Simulation summary

Ta7Mo (I4/mmm) | r²SCAN+rVV10 | theoretical band gap 0.00 eV
K2CdSnI6 (R3), ε_biax = +1% in the (0001) plane | HSE06 | CBM effective mass 0.35 m0
PtCu15 (P-6m2) | HSE12s | electronic DOS in a window of about ±0.4 eV centered on the Fermi energy 0.250 states/eV per atom
Hf4SnS9Se (P3m1), pressure: 6 GPa | r²SCAN+D3(BJ) | CBM effective mass 0.51 m0
ordered Cs0.5Rb0.5F2 (C2/m) | r2SCAN | mean atomic volume 19.2 Å³ per atom
SrPbF6 (strontium hexafluoroplumbate) (R-3) | PET-MAD-S 1.6+D3(BJ) (machine-learned potential) | lowest zone-centre optic mode frequency (negative when imaginary) 99.89 cm^-1
ordered In0.25Al0.625Ga0.125Te0.5S0.5 (Cm), ε_biax = +2.4% in the (100) plane | rVV10 | mean atomic volume 28.6 Å³ per atom
ordered MoTe1.25S0.75 (Cm), +1.5% shear, axes [001] and [010] | HSE06 | theoretical band gap 1.07 eV